{"compound": "PtV2Ge4", "space_group": "R-3m, #166", "method": "r²SCAN+rVV10", "V/N [Å³/atom]": 16.7}
{"compound": "Bi4SeSTe4", "space_group": "Pm, #6", "method": "HSE06+D3", "V/N [Å³/atom]": 32.5}
{"compound": "Ti3NbAl8", "space_group": "Cm, #8", "system": "+2% strain applied along the [010] axis", "method": "MACE-MPA-0 (machine-learned potential)", "V/N [Å³/atom]": 15.9}
{"compound": "VW3O8", "space_group": "Immm", "method": "r2SCAN", "V/N [Å³/atom]": 11.0}